corundum-type vanadium sesquioxide, W-for-vanadium substitution, 1 in 16 by DFT-PBEsol -> electronic density of states near the Fermi level (within about 0.4 eV) 0.524 states/eV per atom, degree of spin polarisation around EF 16.21 %, total magnetic moment per cell 16.13 μ_B, highest spin magnetic moment among all atomic sites 1.085 μ_B
orthorhombic As1 B8 N3 P4 in Pmm2, No. 25 by DFT-HSE06 -> calculated maximum bandgap in the neighbourhood of the Fermi energy 1.323 eV, calculated HOMO-LUMO gap 1.323 eV
monoclinic Cu4 Ni3 in C2/m, No. 12 by MEAM (force field) -> isotropic shear modulus μ (Hill approximation) 60.34 GPa, aggregate Young's modulus Y (VRH) 159.7 GPa, Poisson's ratio (Voigt–Reuss–Hill average) 0.324, aggregate compressional wave velocity VP 5.144 km/s, polycrystalline shear wave velocity 2.626 km/s, Debye temperature from elastic constants 386.2 K
rhombohedral Al1 Ga4 P5(112̄0) in R3m, No. 160, 7.7 Å film by DFT-PBEsol -> surface energy 0.89 J m⁻²
brownmillerite-type dicalcium aluminate, C-for-Al substitution (4-fold site), 1 in 8 by DFT-PBEsol -> total magnetic moment per cell 1 μ_B, highest spin magnetic moment among all atomic sites 0.212 μ_B
monoclinic Al6 Ir5 in C2/m, No. 12, Zn-for-Al substitution (12-fold site), 1 in 18 by DFT-r2SCAN -> a-axis lattice constant 7.214 angstrom, unit cell dimension b 12.71 angstrom, lattice parameter c 4.228 angstrom, average distance from the dopant site to its 12 nearest neighbors 2.782 angstrom, relative change in volume per atom 0.072 %
Fe1 Ni1 Pt1, (100)-oriented film, about 8 Å thick (on the ordered crystal's own axes), with Pd for the outermost Fe by MS-PBEl -> total magnetic moment per atom 0.97 μB per atom
monoclinic Al4 As2 Ga1 P3(010) in Cm, No. 8, 7.8 Å film by DFT-PBEsol -> surface energy 0.89 J m⁻²
rhombohedral As1 B1 Ga1 P1 in R3m, No. 160, Si-for-Ga substitution, under -1.2% of biaxial strain in the (0001) plane (on the ordered crystal's own axes), 1 in 7 by DFT-PBEsol -> a-axis lattice constant 3.560 angstrom, lattice parameter c 17.99 angstrom, average distance from the dopant site to its 4 nearest neighbors 2.268 angstrom, relative change in volume per atom 0.086 %
hexagonal Co3 Ti1(101̄0) in P6₃/mmc, No. 194, 10.9 Å film by r2SCAN+rVV10 (remark: doubtful) -> total magnetic moment per atom 0.81 μB per atom
orthorhombic Co4 Fe1 Pd5 in Pmmm, No. 47 by PBEsol+DMFT -> largest local d moment surviving at long times in the paramagnet 2.789 μ_B, largest instantaneous d-shell magnetic moment 2.938 μ_B
trigonal Nb2 O15 Sr5 V2 in P3m1, No. 156 by DFT-HSE06 -> atomic volume 12.5 Å^3/atom
rhombohedral Ta2 W5(0001) in R3̄m, No. 166, 19.3 Å film by rMS-RPBEl -> electron work function 4.05 eV
Ca2CuO3 in Immm, Al substituting for Cu, 1 in 5 by DFT-r2SCAN -> electronic density of states near the Fermi level (within about 0.4 eV) 0.150 states/eV per atom
tetragonal Ga5 La1 Pd1 in P4/mmm, No. 123, Ce-for-La substitution, 1 in 4 by DFT-r2SCAN -> a-axis lattice constant 4.427 angstrom, lattice parameter c 6.997 angstrom, average distance from the dopant site to its 14 nearest neighbors 3.116 angstrom, relative change in volume per atom -1.231 %
orthorhombic Hf2 Nb1 O8 Ti1 in Pmm2, No. 25, Zr-for-Hf substitution (site 2 of 2), 1 in 4 by DFT-HSE06 (remark: doubtful: it includes the strain energy of another functional's geometry) -> substitutional energy 0.13 eV